| crystal | theory | remark | result |
|---|---|---|---|
| ZnSb(010) [Pbca] grown on Ba4Ta2O9(10-10) [P63/m] | r2SCAN+rVV10 | - | ideal work of separation (W_sep) 0.41 J/m2; minimum atom–atom distance between film and substrate 1.88 Å; dipole-induced potential shift at the interface 1.66 eV |
| IrP3(110) [Im-3]/MgMoO4(110) [C2/m] stack | r2SCAN+rVV10 with HSE06 band edges | - | VBO (IrP3 − MgMoO4) 4.36 eV; CBO (IrP3 − MgMoO4) -0.06 eV |
| interface between CuPd(110) and fluorite-type CaF2(110) | r2SCAN+rVV10 | this method failed a lab check: a work of adhesion's change between two substrates | separation work 0.61 J/m2; Wad (capped at 2γ_metal) 0.61 J/m2; Young–Dupré contact angle 133 ° |
| interface between Sn(100) and wurtzite-type ZnO(10−10) | r2SCAN+rVV10 | - | interlayer distance at the interface 2.24 Å |